Calculated properties

With r2SCAN, we obtain for AlIrO4 (Cmmm) a density of 7.96 g/cm³, an energy above competing phases of 41 meV/atom, a cohesive energy of 5.52 eV/atom and a states at Fermi level of 0.03 per eV per atom. Calculations on Ta2N3 (P21/m) (no spin) with r2SCAN yield a density of 13.43 g/cm³, a cohesive energy of 7.29 eV/atom and a states at Fermi level of 0.319 per eV per atom. Calculations on hexagonal InHf₂N (#194) with LDA yield a density of 12.62 g/cm³, an energy above competing phases of -42 meV/atom and a states at Fermi level of 0.35 per eV per atom. Calculations on hexagonal AuBiO₂ (#194) with r2SCAN yield a density of 10.26 g/cm³, an energy above competing phases of 218 meV/atom and a cohesive energy of 3.50 eV/atom.